Simulation summary

a single Ti adatom on clean GaN(10-10) (adsorbed without reacting with the surface) was studied in r2SCAN+rVV10 (remark: this method missed its lab check), where its energy gain on adsorption of an isolated atom, E(slab) + E(free atom) − E(adatom/slab) equals 4.39 eV.